Calculated properties

| Formula | Symmetry | System | Functional | Remark | Result |
|---|---|---|---|---|---|
| the gas-phase ion-pair formation e⁻ + AuCl(C2H4) → Au(C2H4)⁺ + Cl⁻ + e⁻ | - | - | ωB97M-V//ωB97X-D3(BJ) | not checked against measurements | reaction threshold energy from thermochemistry at 0 K 7.58 eV |
| gaseous tetraisopropoxozirconium (Zr(OiPr)4) | - | C atom (bonded to 3 H and C; one of 8 alike), gas phase, single molecule | r2SCAN on r2SCAN+rVV10 geometries | - | Bader atomic charge q(C) in the electronic ground state 0.03 e; Bader charge on C in the core-hole state, including the charge of the hole -1.07 e; max–min spread in initial-state C 1s chemical shifts among like atoms 0.11 eV |
| the gas-phase dissociation AsH(NHMe)2 → AsH(NHMe) + NHMe | - | - | PBE0-D3(BJ)//ωB97X-D3(BJ) | not checked against measurements | bond dissociation energy (BDE) at 0 K 2.47 eV |
| bare amorphous InGaZnO4 | - | Zn atom (bonded to 2 C, and to O and Zn of the surface) of intact adsorbed ZnEt2, coverage 0.86 per nm² | HSE06 ΔSCF on r2SCAN+rVV10 geometries | its lab check passed, but had no case like this; one small patch, and a learned potential made the glass; its calibration, in a metal, may not carry over; at best metastable, as a reacted form is lower | BE(Zn 2p3/2) relative to E_vac of the surface prior to adsorption (single-line experimental calibration) 1028.04 eV |
| WC(20-21) twin GB (WC prototype) | - | - | DFT (r2SCAN) | - | site-to-nucleus distance of the largest interstitial site 1.90 Å |
| TaCl5 at the β-Si3N4(0001) surface with F and NH densities of 6.0 and 6.0 per nm² | - | molecular adsorption, coverage 0.67 nm⁻² | HSE06-D3//r2SCAN+rVV10 | not checked against measurements | adsorption energy (negative if bound) -0.85 eV |
| freestanding Hf0.5Zr0.5O2 membrane with (111) faces and 3 cation layers, derived from the monoclinic P21/c polymorph | - | ordering: alternating Hf/Zr planes, in-plane lattice: relaxed, areas: as cut, adsorbates: none | one-shot HSE06 on r2SCAN+rVV10 orbitals and geometries | not checked against measurements | E_surf (mean of both faces) 1.2 J m⁻²; energy above the bulk monoclinic (P21/c) polymorph 598.7 meV per cation |
| gas-phase reaction MgCp2(CO) → MgCp2 + CO | - | - | CCSD(T)//PBE0-D3(BJ) | not checked against measurements; a ligand is only loosely held | DH_298 (bond dissociation enthalpy) 5.0 kJ mol⁻¹ |
| monoclinic hafnium oxide | P2_1/c | Rh_Hf defect, spin magnetic moments of 0 and 1 μB in charge states -1 and -2, respectively | DD-r2SCAN | the host also self-traps holes; such values missed their lab check | vertical PL energy, valence band hole captured by the defect at q = -2 3.05 eV; vertical photoionization energy for hole emission from charge state -1 5.85 eV |
| hydroxylated (0001) surface of α-Al2O3 at a bridging OH coverage of 15.3 nm⁻² | - | band of the C-H stretch of CH bonded to two C (the lower in wavenumber of 2 such; 2 modes per cell) at the reacting site after the step O-H* + Hf(MeCp)2Me(OMe) → O-Hf(MeCp)2(OMe)* + CH4, A_cell = 1.4 nm² | rev-vdW-DF2 | the product may have lower forms | ⟨d⟩ of the stretching bonds 1.093 Å |
| a free-standing (110) film of 5 cation layers cut from cubic (Fm-3m) ZrO2 | - | bare, held to its symmetry | PBEsol on r2SCAN+rVV10 geometries | not checked against measurements; keeps its phase only while its symmetry is held | E_surf (mean of both faces) 1.5 J m⁻²; energy above the bulk monoclinic (P21/c) polymorph 834.2 meV per cation; magnitude of the vacuum potential step across the slab 0.00 eV |
| clean (110) surface of NiAl | - | F atom (bonded to Mo; F-Mo 1.87 Å) of intact adsorbed MoF6, coverage = 1.08/nm2 | r2SCAN on r2SCAN+rVV10 geometries | partly dissociated, with a bond stretched by over 18% | Bader atomic charge q(F) in the electronic ground state -0.56 e; Bader charge on F in the core-hole state, including the charge of the hole 0.02 e; increase in the adsorbate's Bader electron population with the core hole (an overestimate of the charge transfer) 0.81 |
| α-quartz silica | P3_221 | (B_Si + B_Si) complex, charge -1, spin 1/2, about C1 symmetry, nucleus: B with 4 O at 1.43 to 1.59 Å, part of the defect, 1.59 Å from the atom with the most spin | r2SCAN on HSE06 geometries | - | CQ(¹¹B) 1.07 MHz; Voronoi spin population of the atom -0.014 electrons |
| V_O defect in amorphous Ga-Zn oxide, Ga/Zn = 1/1 | - | EF at the CBM, referenced to ½O2 | hybrid DFT (HSE06) | a learned potential made the glass; not checked against measurements | σ over samples of min E_f + Em (long-range), charge +2 0.20 eV |
| Ge(111), with one Cl on each top Ge atom | - | etch step (*Ge)3GeCl + Cl(g) → (*Ge)2GeCl2 + *Ge• (Cl• breaking the Ge-Ge back bond), 1.25 nm² cell | RPBE//r2SCAN+rVV10 | not checked against measurements; its electronic state is in doubt; other bonds change too; without the halogen atom's spin-orbit coupling | reaction energy from the separated reactants to the product -0.50 eV |
| P42/nmc tetragonal HfO2, Be on 3.12% of cation sites, compensating O vacancies on 1.56% of O sites | - | epitaxial constraint: polar phase (001), biaxial strain 0%, orientation of lowest energy for this phase, 1 SQS, Hf31BeO63 | r2SCAN+rVV10 | not checked against measurements; the tetragonal cell is distorted, and is tetragonal only on average | smallest pseudocubic lattice constant 5.032 Å; median of the three pseudocubic lattice parameters 5.047 Å; largest of the three pseudocubic cell lengths 5.232 Å |
| gas-phase reaction CoCl2(tmeda) + H2 → CoHCl(tmeda) + HCl | - | tmeda: tetramethylethylenediamine | PBE0-D3(BJ) | not checked against measurements | reaction enthalpy ΔHr at T = 298 K 166.9 kJ mol⁻¹; molar reaction entropy Δ_rS_m at 298 K and 1 bar 36 J/(mol K) |
| the reaction Al(Cp)* → Al* + (Cp)* on Al/Sc-terminated Al3Sc(111) | - | - | harmonic transition-state theory on RPBE//rev-vdW-DF2 | - | log10 of the forward rate constant in s⁻¹ at 200 °C 4.2; log10 of the forward rate constant in s⁻¹ at 300 °C 5.6; log10 of the forward rate constant in s⁻¹ at 400 °C 6.5; common logarithm of the rate constant of the back reaction in s⁻¹ per site, at 300 °C and unit coverages 5.9; log10 of the reaction probability per gas-surface collision at 300 °C -0.3 |
| Si(100) (2×1) reconstructed surface with every dimer atom capped by one H | - | butylphosphonic acid adsorbed, lateral cell area 1.18 nm², under 10 Pa of gas | transition-state theory on ωB97M-V//r2SCAN+rVV10 | not checked against measurements | lg θeq for molecular adsorption at 250 °C, with no reactions considered -7.5 |
| substitutional nitrogen impurity (N_O) in an amorphous oxide of In and Zn in the atomic ratio 1:3 | - | O site, first shell in the undefected cell: 2 Zn at 1.92, 2.15 Å + 2 In at 2.17, 2.43 Å | HISS | a learned potential made the glass; not checked against measurements, and a related check on crystals missed; a single hole may be bound too weakly; one site in one model; includes a lasting rearrangement of the glass | effective U of the defect -0.50 eV |
| Hacac on Ir(211) | - | Hacac: acetylacetone (enol) | rev-vdW-DF2 | this method missed its lab check on binding energies | harmonic ΔG_ads at 200 °C, 10 Pa -0.82 eV; harmonic ΔG_ads at 300 °C, 10 Pa -0.52 eV; harmonic ΔG_ads at 400 °C, 10 Pa -0.22 eV |
| Ta (tantalum) | Im-3m | stretched along [221], otherwise unconstrained | DFT (r2SCAN) | - | E_strain at tensile strain ε = 1% 1.0 meV per atom; E_strain at tensile strain ε = 2.5% 6.6 meV per atom; E_strain at tensile strain ε = 5% 25.9 meV per atom; E_strain at tensile strain ε = 7.5% 54.4 meV per atom; E_strain at tensile strain ε = 10% 86.9 meV per atom; E_strain at tensile strain ε = 12.5% 124.5 meV per atom |
| the gas-phase dissociation HfF4(AsH3)⁺ (in loosely held pieces) → HfF4 + AsH3⁺ | - | - | ωB97M-V//ωB97X-D3(BJ) | not checked against measurements | 0 K dissociation energy 0.41 eV |
| O on N's site in a stack of amorphous Al2O3 between TiN(001) electrodes with 5.2 more O per nm² | - | 4.3 Å inside the electrode from interface 1, at a site bonded to 6 Ti, 8.6×10¹³ per cm² | DFT (r2SCAN) | one site in one model | nearest-neighbour distance of the O atom (O–Ti) 2.17 Å; Bader charge of the O atom -1.47 e |